Computed values

| Formula | Symmetry | Case | Method | Remark | Result |
|---|---|---|---|---|---|
| FePt$_{3}$ | P4/mmm | point defect Hf$_\text{Fe}$, site fraction 1/8 | r²SCAN+rVV10 | - | N(E) within ~0.4 eV of E$_{F}$ 0.667 states/eV per atom; spin polarization near the Fermi level -2.10 %; total magnetization of the cell 5.248 μB; largest atomic spin magnetic moment 3.633 μB |
| TiRu$_{3}$Al$_{2}$ | P4/mmm | - | r2SCAN | - | N(E) within ~0.2 eV of E$_{F}$ 0.637 states/eV per atom |
| dolomite-type BaB$_{2}$SnO$_{6}$ | - | point defect Bi$_\text{Sn}$, site fraction 1/4 | PBEsol | - | calculated widest DOS gap near the Fermi level E$_{F}$ 2.652 eV; calculated E$_{LUMO}$ − E$_{HOMO}$ 0.084 eV |
| (11$\bar{2}$0) Cd$_{2}$ZnSSe$_{2}$ surface | P3m1 | 4.1-Å-thick slab | PBEsol | - | calculated energy gap 2.11 eV |
| Mg2AgGaSe4 | I-42m | - | r2SCAN | - | C$_{44}$ 24.64 GPa; Voigt-Reuss-Hill Poisson ratio ν$_{VRH}$ 0.349; longitudinal sound speed in the polycrystalline material 4.170 km s⁻¹; S-wave velocity of the polycrystalline material 2.007 km s⁻¹; Θ$_{D}$ (elastic) 228.0 K |
| Sr$_{2}$TiTaO$_{6}$ | Fm$\bar{3}$m | point defect La$_\text{Sr}$, site fraction 1/8 | r2SCAN | - | lattice parameter along the a axis 7.957 angstrom; average of the 12 shortest interatomic distances from the doping site 2.776 angstrom; volume change per atom 0.275 % |
| (110) B2 thorium monoantimonide surface | - | 13.5-Å-thick slab | r²SCAN+SOC | - | vacuum work function 3.52 eV |
| AgZnIn | P3m1 | neutral In-on-Zn antisite, 27-atom cell | PBEsol | - | N(E) within ~0.4 eV of E$_{F}$ 0.328 states/eV per atom |
| RuInO$_{4}$ | - | thin film exposing the (001) face, thickness ≈ 8 Å, indices referred to the ordered cell | PBEsol+DMFT | not the ground state | max. long-lived d moment (PM state) 2.373 μB; largest instantaneous d-shell magnetic moment 2.691 μB |
| (010) Co$_{2}$Hf$_{3}$Ge$_{4}$ surface | C2/m | 6.0-Å-thick slab | PET-OMat-S (machine-learned potential) | - | specific surface energy 1.47 J m-2 |
| Ni5GaBi | P4/mmm | Sn substituting for Bi, 1 in 4 | rVV10 | - | N(E) within ~0.4 eV of E$_{F}$ 0.778 states/eV per atom |
| La$_{2}$Co$_{2}$GeSi | P4mm | - | PBEsol | - | largest atomic spin magnetic moment 0.405 μB |